Formula  Symmetry  System  Theory  Remark  Result
Au5Ag2  R-3m  (0001) biaxial strain, ε = -0.75%  EAM (force field)  -  energy relative to the unstrained cell 1.286 meV/atom; mean in-plane stress, positive in tension -1.653 GPa
HfTiO4  P2/c  [001] axis strained by +1%, remaining dimensions unchanged  MACE-MPA-0 (machine-learned potential)  -  energy relative to the unstrained cell 1.082 meV/atom; uniaxial stress, positive in tension 3.047 GPa
3C-SiC  -  (111) biaxial strain, ε = +2%  DFT (PBEsol)  -  energy relative to the unstrained cell 14.27 meV/atom; mean in-plane stress, positive in tension 10.91 GPa
zinc-blende ZnO  -  (111) biaxial strain, ε = -2%  DFT (PBE)  -  energy relative to the unstrained cell 8.300 meV/atom; mean in-plane stress, positive in tension -4.681 GPa
HfSiO4  F-43m  (001) biaxial strain, ε = -0.8%  SevenNet-l3i5 (machine-learned potential)  -  energy relative to the unstrained cell 0.708 meV/atom; mean in-plane stress, positive in tension -0.604 GPa
rutile SnO2  P42/mnm  -0.75% uniaxial strain along [001]  DFT (PBE)  -  energy relative to the unstrained cell 0.681 meV/atom; uniaxial stress, positive in tension -2.162 GPa
In2GaSb3  Cc  +1% (010) biaxial strain, out-of-plane dimension fixed  DFT (PBE)  -  energy relative to the unstrained cell 1.833 meV/atom; mean in-plane stress, positive in tension 0.886 GPa
InAlPSb  R3m  (0001) biaxial strain, ε = -1%  CHGNet 0.3.0 (machine-learned potential)  doubtful: it relaxed to a cell whose proportions differ from the given one's by over 8%  energy relative to the unstrained cell 0.859 meV/atom; mean in-plane stress, positive in tension -0.511 GPa
GeSi7  Amm2  [001] axis strained by +1%, remaining dimensions unchanged  DFT (PBEsol)  -  energy relative to the unstrained cell 0.943 meV/atom; uniaxial stress, positive in tension 1.497 GPa
Ba2SeS  P4/mmm  (001) biaxial strain, ε = +3.6%  rev-vdW-DF2  -  energy relative to the unstrained cell 24.93 meV/atom; mean in-plane stress, positive in tension 3.008 GPa
BaCaTi2O6  P4/mmm  [110] axis strained uniaxially by -0.5%  r2SCAN meta-GGA  -  energy relative to the unstrained cell 0.343 meV/atom; uniaxial stress, positive in tension -1.500 GPa
Tl2BiSbS4  C2/m  [100]–[010] shear strain: +3%  PET-OMAD-S (machine-learned potential)  -  energy relative to the unstrained cell 2.509 meV/atom; shear stress 1.044 GPa